Simulation summary

1. Ca2 O1 S3 Sr2 [Imm2, orthorhombic]: GGA-PBEsol (remark: doubtful: the cell and its end members may not have kept one structure) energy of mixing from SrCaO2 and SrCaS2 in the I41/amd structure 108.5 meV/atom
2. Ca1 O1 S1 Sr1 [I41md, tetragonal]: r2SCAN meta-GGA (remark: doubtful: the cell and its end members may not have kept one structure) energy of mixing from SrCaO2 and SrCaS2 in the I41/amd structure 151.1 meV/atom